We ran MS2 on Al5Ge (space group Cmmm) and found that its DOS within ~0.2 eV of EF is 0.403 states/eV per atom.

When ordered Sc0.5Al0.5N (space group P4/mmm) (under an applied pressure of 4 GPa) is calculated with PBEsol on HSE06 bands + spin-orbit coupling (remark: doubtful: the result may have an error that comes from the set-up or the analysis), the 300 K electron mobility averaged over x, y and z is 534.5 cm2/V·s, the in-plane (basal) electron mobility at 300 K is 766.1 cm2/V·s and the c-axis electron mobility μn (300 K) is 71.25 cm2/V·s.

We ran HSE06 on InGa4AlAs6 (space group P3m1) and found that its calculated Eg^dir is 1.059 eV.

We ran r2SCAN on CaYNi2 (space group P4/mmm) and found that its min. optical phonon freq. at Γ (imag. as negative) is 93.77 1/cm.

When Na2PdO2 (space group Cmc21) is calculated with LDA (remark: doubtful: it includes the strain energy of another functional's geometry), the enthalpy of formation is -1.33 eV/atom.

We ran OFR2 on AgIn2 (space group Fm-3m) and found that its DOS within ~0.4 eV of EF is 0.385 states/eV per atom.

We ran LDA on ordered CaZnSi0.5Ge0.5 (space group P-6m2) and found that its V/N is 19.7 A^3/atom.

When CrAlH6 (space group R-3) is calculated with PBEsol, the shear modulus (VRH average) is 33.05 GPa, the Hill-averaged Young's modulus is 76.09 GPa, the C11 is 70.23 GPa, the C12 is 2.10 GPa, the C13 is 24.58 GPa and the C33 is 99.73 GPa.

When Zr2TaRu6Al3 (space group Cmmm) is calculated with r²SCAN+SOC, the calculated VBM–CBM gap is 0.00 eV.

We ran r2SCAN on potassium aurate(III) (KAuO2) (space group C2/m) (remark: doubtful: two programs disagree under PBEsol) and found that its refractive index at 193 nm is 1.913.

When Zn6Te5S (space group Cm) (+2% biaxial strain parallel to (001)) is calculated with HSE06+D3(BJ), the calculated VBM–CBM gap is 1.17 eV.

When lithium zinc orthophosphate (LiZnPO4) (space group I-4) is calculated with r2SCAN, the static εr is 5.5.

We ran PBEsol on Y3CuSnSe7 (space group P63) and found that its V/N is 23.3 A^3/atom.

We ran MACE-MPA-0 (machine-learned potential) on La2Co4ZnGe3 (space group P-4m2) (remark: without LO-TO splitting) and found that its maximum zone-center phonon frequency (no LO-TO splitting) is 248 1/cm.

When Al5InAs6 (space group P-31m) is calculated with PBEsol+D3(BJ), the DOS within ~0.4 eV of EF is 0.302 states/eV per atom and the mixing enthalpy with respect to P63/mmc AlAs and P63/mmc InAs is 31.46 meV per atom.

We ran SevenNet-l3i5 (machine-learned potential) on La2Ag3Si (space group Pmm2) and found that its min. optical phonon freq. at Γ (imag. as negative) is 43.07 1/cm.